Computed values

According to GGA-PBEsol, the (11-20) trigonal TaNbC surface (space group P3m1, #156) (6.2 Å thick layer) has a mean NN distance of 2.103 Å, a geometric slab thickness excluding atomic radii of 4.539 Å and a closest atom–atom distance of 2.071 Å. At the GGA-PBEsol level, the (100) orthorhombic LaScO3 surface (space group Pnma, #62) (5.8 Å thick layer) shows a mean NN distance of 2.069 Å, a geometric slab thickness excluding atomic radii of 4.677 Å and a closest atom–atom distance of 1.975 Å. According to GGA-PBEsol, the (11-20) surface of wurtzite MgTe (space group P63mc) (4.6 Å film) has a mean NN distance of 2.729 Å, a geometric slab thickness excluding atomic radii of 2.731 Å and a closest atom–atom distance of 2.729 Å. At the GGA-PBEsol level, the (11-20) rhombohedral ordered Ga0.5Al0.5As0.5Sb0.5 surface (space group R3m, #160) (10.5 Å thick layer) shows a mean NN distance of 2.503 Å, a geometric slab thickness excluding atomic radii of 9.246 Å and a closest atom–atom distance of 2.432 Å. According to GGA-PBE, the (010) surface of K2NaAlAs2 (space group Ibam) (7.6 Å film) has a mean NN distance of 2.872 Å, a geometric slab thickness excluding atomic radii of 5.242 Å and a closest atom–atom distance of 2.565 Å. According to GGA-PBE, the (100) surface of Pd2Ni3 (space group C2/m) (11.2 Å film) has a mean NN distance of 2.526 Å, a geometric slab thickness excluding atomic radii of 10.14 Å and a closest atom–atom distance of 2.491 Å. According to r²SCAN, the (11-20) wurtzite CdTe surface (9.2 Å thick layer) has a mean NN distance of 2.787 Å, a geometric slab thickness excluding atomic radii of 7.379 Å and a closest atom–atom distance of 2.768 Å. At the GGA-PBEsol level, the (010) monoclinic Pt3Ge surface (space group C2/m, #12) (7.8 Å thick layer) shows a mean NN distance of 2.461 Å, a geometric slab thickness excluding atomic radii of 7.192 Å and a closest atom–atom distance of 2.395 Å. At the r²SCAN level, the (11-20) hexagonal ScAuSi surface (space group P-6m2, #187) (4.2 Å thick layer) shows a mean NN distance of 2.611 Å, a geometric slab thickness excluding atomic radii of 2.227 Å and a closest atom–atom distance of 2.536 Å. According to GGA-PBE, the (111) bcc Fe surface (7.3 Å thick layer) has a mean NN distance of 2.396 Å, a geometric slab thickness excluding atomic radii of 6.384 Å and a closest atom–atom distance of 2.371 Å. At the GGA-PBE level, the (010) monoclinic ordered BiSbSe1.5Te1.5 surface (space group Cm, #8) (4.2 Å thick layer) shows a mean NN distance of 2.700 Å, a geometric slab thickness excluding atomic radii of 4.149 Å and a closest atom–atom distance of 2.560 Å. According to GGA-PBEsol, the (010) orthorhombic ordered Hf0.5Zr0.5Si surface (space group Pmc21, #26) (15.7 Å thick layer) has a mean NN distance of 2.560 Å, a geometric slab thickness excluding atomic radii of 14.68 Å and a closest atom–atom distance of 2.407 Å. According to GGA-PBEsol, a film, in (110) orientation, of HgTe (approximately 12 Å thick, with S on the outermost Te sites) has a mean NN distance of 2.660 Å, a thickness d from the bottommost to the topmost atom of 8.787 Å and a shortest interatomic distance between a substituted site and the remainder of the film of 2.548 Å. At the GGA-PBEsol level, a film, in (100) orientation, of ordered Sc0.5In0.5N (thickness ≈ 10 Å, indexed as {110} in the underlying cubic cell, Al substituted for the outermost Sc) shows a mean NN distance of 2.112 Å, a thickness d from the bottommost to the topmost atom of 8.158 Å and a shortest interatomic distance between a substituted site and the remainder of the film of 1.911 Å. According to GGA-PBEsol, the (001) monoclinic YNbO4 surface (space group P2/c, #13) (10.5 Å thick layer) has a mean NN distance of 1.941 Å, a geometric slab thickness excluding atomic radii of 9.873 Å and a closest atom–atom distance of 1.831 Å. At the GGA-PBE level, a 2D sheet of ordered PdTe0.5SeS0.5 shows a mean NN distance of 2.394 Å, a thickness d from the bottommost to the topmost atom of 1.801 Å, a unit cell dimension a of 5.735 Å, a cell length b of 5.920 Å, a Se–neighbour distance averaged over the 3 closest atoms of 2.462 Å and a S–neighbour distance averaged over the 3 closest atoms of 2.339 Å. At the GGA-PBEsol level, the (11-20) hexagonal VNbC2 surface (space group P-6m2, #187) (9.1 Å thick layer) shows a mean NN distance of 1.973 Å, a geometric slab thickness excluding atomic radii of 7.598 Å and a closest atom–atom distance of 1.493 Å. At the GGA-PBEsol level, the (11-20) surface of TiTaRu4Al2 (space group R-3m) (10.7 Å film) shows a mean NN distance of 2.562 Å, a geometric slab thickness excluding atomic radii of 8.735 Å and a closest atom–atom distance of 2.508 Å. At the GGA-PBEsol level, the (10-11) surface of Mg3Cd (space group P63/mmc) (7.4 Å film) shows a mean NN distance of 2.978 Å, a geometric slab thickness excluding atomic radii of 6.788 Å and a closest atom–atom distance of 2.938 Å. According to GGA-PBEsol, the (10-10) hexagonal AgCl surface (space group P63mc, #186) (14.5 Å thick layer) has a mean NN distance of 2.498 Å, a geometric slab thickness excluding atomic radii of 11.82 Å and a closest atom–atom distance of 2.453 Å. According to GGA-PBEsol, the (010) monoclinic Cu2CdSnO4 surface (space group C2/m, #12) (4.9 Å thick layer) has a mean NN distance of 1.883 Å, a geometric slab thickness excluding atomic radii of 3.249 Å and a closest atom–atom distance of 1.774 Å. At the GGA-PBE level, the (110) CaF2-type NiSi2 surface (7.7 Å thick layer) shows a mean NN distance of 2.338 Å, a geometric slab thickness excluding atomic radii of 5.765 Å and a closest atom–atom distance of 2.298 Å. According to DFT-LDA, the (110) ZnTe surface (12.7 Å thick layer) has a mean NN distance of 2.557 Å, a geometric slab thickness excluding atomic radii of 10.98 Å and a closest atom–atom distance of 2.535 Å. At the GGA-PBE level, the (110) tetragonal TaRuCoAl surface (space group P4mm, #99) (4.4 Å thick layer) shows a mean NN distance of 2.485 Å, a geometric slab thickness excluding atomic radii of 2.403 Å and a closest atom–atom distance of 2.448 Å. At the GGA-PBE level, the (110) L21 Ni2MnSn surface (4.3 Å thick layer) shows a mean NN distance of 2.515 Å, a geometric slab thickness excluding atomic radii of 2.651 Å and a closest atom–atom distance of 2.470 Å. According to GGA-PBEsol, the (100) surface of Ti2Pt2AlAs (space group Pmn21) (7.7 Å film) has a mean NN distance of 2.489 Å, a geometric slab thickness excluding atomic radii of 6.430 Å and a closest atom–atom distance of 2.407 Å. At the DFT-LDA level, the (0001) rh-In2O3 surface (9.6 Å thick layer) shows a mean NN distance of 2.056 Å, a geometric slab thickness excluding atomic radii of 7.321 Å and a closest atom–atom distance of 1.968 Å. According to GGA-PBEsol, a 2D sheet of Ta3Cl8 has a mean NN distance of 2.456 Å, a thickness d from the bottommost to the topmost atom of 3.475 Å, a unit cell dimension a of 6.661 Å and a Cl–neighbour distance averaged over the 2 closest atoms of 2.471 Å. At the GGA-PBEsol level, the (010) orthorhombic BaCuF4 surface (space group Cmc21, #36) (7.1 Å thick layer) shows a mean NN distance of 2.089 Å, a geometric slab thickness excluding atomic radii of 5.267 Å and a closest atom–atom distance of 1.914 Å. At the GGA-PBEsol level, the (001) surface of Mn2IrPt (space group C2/m) (4.3 Å film) (remark: not the ground state) shows a mean NN distance of 2.548 Å, a geometric slab thickness excluding atomic radii of 2.436 Å and a closest atom–atom distance of 2.526 Å. At the PBE+D3(BJ) level, a 2D sheet of monoclinic ordered Hf0.5Ti0.5S0.5Se1.5 (space group Pm, #6) (1L) shows a mean NN distance of 2.531 Å, a thickness d from the bottommost to the topmost atom of 3.257 Å, a unit cell dimension a of 3.583 Å and a cell length b of 12.40 Å. According to r²SCAN, the (001) orthorhombic PtSn4 surface (space group Ccce, #68) (6.4 Å thick layer) has a mean NN distance of 2.649 Å, a geometric slab thickness excluding atomic radii of 4.944 Å and a closest atom–atom distance of 2.640 Å.